Computed values

## GeMnPd [P$\bar{6}$2m, no. 189]
r2SCAN meta-GGA results
formation energy: -0.4 eV/atom

## As$_6$CrFe$_2$ [P2/m, no. 10]
r2SCAN meta-GGA results
formation energy: -0.2 eV/atom

## Ba$_5$Bi$_3$O [Pnma, no. 62]
r2SCAN+rVV10 results
formation energy: -1.5 eV/atom

## Cu$_2$La$_3$Sn$_3$ [Cmcm, no. 63]
r2SCAN meta-GGA results
formation energy: -0.7 eV/atom

## CaIn$_2$O$_4$ [Fd$\bar{3}$m, no. 227]
r2SCAN meta-GGA results
formation energy: -2.2 eV/atom

## LaLiTe$_2$ [R$\bar{3}$m, no. 166]
r2SCAN meta-GGA results
formation energy: -1.6 eV/atom

## Co$_4$Ga$_3$Ge [R3, no. 146]
r2SCAN meta-GGA results
formation energy: -0.1 eV/atom

## Bi2TeS2 [R3m]
r2SCAN+rVV10 results
formation energy: -0.4 eV/atom

## Er$_3$Ni$_6$Sn$_5$ [Immm, no. 71]
r2SCAN meta-GGA results
formation energy: -0.5 eV/atom

## Bi$_2$S$_2$Se [R3m, no. 160]
r2SCAN+rVV10 results
formation energy: -0.4 eV/atom

## Li2MgTiO4 [C2]
r2SCAN meta-GGA results
formation energy: -2.9 eV/atom

## thortveitite-type Cd2As2O7 [C2/m]
HSE06 hybrid DFT results
formation energy: -1.3 eV/atom